Computed values

In3TlF10 (Pmma, orthorhombic) / DFT (r2SCAN) / hole eff. mass (a direction): 2.8 mₑ / hole effective mass along the c axis: 8.3 mₑ
MnCuRbBr6 (C2, monoclinic) / r²SCAN+U+rVV10 / conduction-band density-of-states effective mass: 6.9 mₑ / CB effective density of states at 300 K: 4.6e+20 cm⁻³ / energy difference from the first conduction band to the next with the same spin: 0.42 eV / effective hole mass: 14 mₑ / effective hole mass for density of states calculations: 10 mₑ / VB effective density of states at 300 K: 8.5e+20 cm⁻³
NiFeY2Si4 (Amm2, orthorhombic) / DFT (r2SCAN) / shortest Ni–Si distance: 2.23 Å / shortest Fe–Si distance: 2.28 Å / shortest Y–Si distance: 3.01 Å
Cs8P2S (Immm) / r²SCAN+rVV10 / computed E_gap: 0.70 eV
PtNb2Se6 (C2/m, monoclinic) / r²SCAN+rVV10 / Pt 5d partial density of states at the Fermi level per eV per Pt atom: 0.090 / Nb 4d partial density of states at the Fermi level per eV per Nb atom: 0.84 / Se 4p partial density of states at the Fermi level per eV per Se atom: 0.20
MoCa3N3 (Cmcm, orthorhombic) / DFT (r2SCAN) / average QTAIM charge of Ca: 1.43 e / average QTAIM charge of Mo: 0.91 e / average QTAIM charge of N: -1.73 e
FeZr6N4 (Cmcm) / DFT (r2SCAN) / maximum sphere-projected spin moment: 1.70 μ_B
RuFeTaTi (P4mm, tetragonal) / DFT (r2SCAN) (remark: metallic, and in good metals electrons carry most of the heat) / B/G: 2.17 / longitudinal elastic wave velocity (v_l): 5.54 km/s / transverse sound velocity: 2.96 km/s / average elastic wave velocity v_m: 3.31 km/s / θ_Debye: 404 K / minimum lattice thermal conductivity κ_min: 1.1 W m-1 K-1